InGaZnO4 (amorphous, low density, 4.75 g/cm³), O atom (bonded to 1 In, 1 Ga and 1 Zn at 1.85 to 2.07 Å), defect-free quenched configuration #4 | r2SCAN meta-GGA (remark: such values missed their lab check; a learned potential made the glass) | ¹⁷O NMR quadrupolar coupling parameter C_Q: 3.80 MHz | quadrupole asymmetry parameter η: 0.72
gaseous Al(N(CH3)2)F2, 10 Pa in 100 Pa of N2 | unimolecular rate theory on CCSD(T)//PBE0-D3(BJ) (remark: the same calculation in ωB97M-V missed its lab check on main-group rates) | log10 of the summed rate of all one-step unimolecular decomposition pathways in s⁻¹ at 100 °C: -10.4 | log10 of the summed rate of all one-step unimolecular decomposition pathways in s⁻¹ at 200 °C: -5.3 | log10 of the summed rate of all one-step unimolecular decomposition pathways in s⁻¹ at 300 °C: -2.1 | log10 of the summed rate of all one-step unimolecular decomposition pathways in s⁻¹ at 400 °C: 0.3 | decomposition temperature at a total one-step unimolecular rate of 0.01 s⁻¹: 300 °C
the reaction Ru(OH)* → Ru* + OH* on Ru/Si-terminated CsCl-type RuSi(110) | RPBE//rev-vdW-DF2 (remark: this method puts whole depositions too far uphill) | energy of reaction with all species adsorbed separately: 0.37 eV
the reaction AlH(CH3)F* → Al(CH3)F* + H* on Al/Ir-terminated IrAl(110) | optB88-vdW//rev-vdW-DF2 (remark: the same calculation in rev-vdW-DF2 missed its lab check; a bond is so stretched that an adsorbate may be little more than its pieces; no saddle was found on the path) | top of the proposed energy profile, referenced to the adsorbed reactant: 0.24 eV
free pair of neutral nickel and silver atoms, lowest state found, a positive value means Ag is the positive end of the dipole | scalar-relativistic r2SCAN | dipole moment at a separation of 2.2 Å: 0.22 D
a free-standing (100) film of 6 cation layers cut from polar orthorhombic (Pca21) Hf0.5Zr0.5O2, polar axis c, Hf and Zr in alternate planes, 1×2 cell, bare, doped with 1 Ti for Hf per 51 Å² cell, dopants in the second cation layer at the face with the lower vacuum level before doping | PBEsol on r2SCAN+rVV10 geometries (remark: the same calculation in r2SCAN+rVV10 missed its lab check; the doped film is only metastable with the dopants in the middle) | energy of Ti segregation from the film's central layers (negative if exothermic): -0.007 eV per Ti
amorphous SiO2 with 4.1 OH per nm², Hf atom (in C5H5Hf; bonded to 5 C, and to 3 O of the surface) of the adsorbed product of the step O-H* + (O)2Hf(C5H5)(NMe2)* → (O)3Hf(C5H5)* + HNMe2 (earlier: HfCp(NMe2)3 binds at O-H and loses NMe2 as HNMe2, then the grafted group loses NMe2 as HNMe2 to another O-H), coverage 0.69 per nm² | r2SCAN on r2SCAN+rVV10 geometries (remark: one small patch, and a learned potential made the glass; the surface is metastable, as it has a lower form; the product may have lower forms) | ground-state Bader charge of Hf: 2.48 e | q_Bader(Hf) with the core hole (hole charge included): 2.53 e | Bader electrons gained by the adsorbate upon core-hole creation (overestimates the charge transfer): 0.51
surface reaction SiClI* → SiI* + Cl* on the Si-terminated MnP-type RhSi(011) surface (axes b < a < c) | rev-vdW-DF2 | length of the breaking Cl-Si bond in the transition state: 3.49 Å | absolute value of the transition-state imaginary frequency, frozen slab: 104 1/cm | q_ads(TS), net Bader charge: -0.09 e | zero-point vibrational energy correction to the forward reaction barrier: -0.01 eV